Formula, Space group, Case, Method, Remark, Result
S2 Se2 Sn1 Ti1, P3m1, "neutral Ti vacancy (VTi) (site 2 of 2), 48-atom simulation cell, with respect to the elemental phases", PET-OMAD-S+D3(BJ) (machine-learned potential), "doubtful: the cell, or its vacuum, may be too small for this result", formation energy E_f 5.75 eV
Mn1 N3 Sr1 Zr1(001) surface, P21/m, 14.6 Å thick layer, DFT-r2SCAN, -, electronic density of states near the Fermi level (within about 0.2 eV) 0.274 states/eV per atom; spin polarization P close to the Fermi level 24.66 %; maximum spin magnetic moment on a single atom 2.208 μ_B
Hf1 Ir9 Sc2, P4/mmm, -, AM05, -, electronic density of states near the Fermi level (within about 0.4 eV) 0.902 states/eV per atom
Mg2ZrO4, Fd-3m, "neutral Mg vacancy, 28-atom cell, from the pure elements", DFT-HSE06, doubtful: it includes the strain energy of another functional's geometry, formation energy E_f 10.05 eV
Cr1 Ga3, P42/mnm, "neutral Cr vacancy (VCr), Ga-rich limit, 32-atom supercell", DFT-HSE06, doubtful: it includes the strain energy of another functional's geometry, formation energy E_f 1.88 eV
Hg1 Te4 Zn3, Pm, -, DFT-HSE06, -, calculated largest eigenvalue gap in the neighborhood of the Fermi level 1.397 eV; calculated gap between the highest occupied and lowest unoccupied levels 1.397 eV
MnP-type PtGe(110) surface, -, 7.8 Å thick layer, r2SCAN+SOC, doubtful: it includes the strain energy of another functional's geometry, surface formation energy 1.30 J m-2
Al6 Au1 Ba1, P4/mmm, -, DFT-PBEsol, -, electronic density of states near the Fermi level (within about 0.4 eV) 0.255 states/eV per atom
S1 Sb1 Sc2, Pnma, -, PET-MAD-S 1.6 (machine-learned potential), -, softest optical mode frequency at q = 0 (negative if unstable) 73.70 1/cm
Pt2 S8 Se2 Sn3, P3m1, "neutral S vacancy (VS) (site 4 of 8), 60-atom simulation cell, with respect to the elemental phases", rev-vdW-DF2, doubtful: it includes the strain energy of another functional's geometry, formation energy E_f 2.32 eV
TaW3Mo3N7, Cm, "neutral Mo vacancy (site 3 of 3), 42-atom cell, from the pure elements", r2SCAN+D3(BJ)-ATM, -, formation energy E_f -1.50 eV
BaMnCO3F2, P63/m, "neutral Mn vacancy, 48-atom cell", r2SCAN+rVV10, -, total spin moment m_s of the cell 23 μ_B; maximum spin magnetic moment on a single atom 4.182 μ_B
hexagonal Ta2N, P-31m, "substitutional As on the N site (AsN) (site 2 of 2), 1 out of 9", SG4, -, electronic density of states near the Fermi level (within about 0.4 eV) 0.397 states/eV per atom
Hg1 Na4 P2(11-20) surface, R-3m, 7.5 Å thick layer, HSE06@PBE, -, valence band maximum below the vacuum level 3.94 eV
LaOH, R-3m, "(11-20) surface, 8.0 Å film", HISS, -, calculated energy gap 4.11 eV
Pb8 S5 Se3, P2/m, -, DFT-r2SCAN, doubtful, hole conductivity effective mass (directional harmonic mean) 0.143 m_e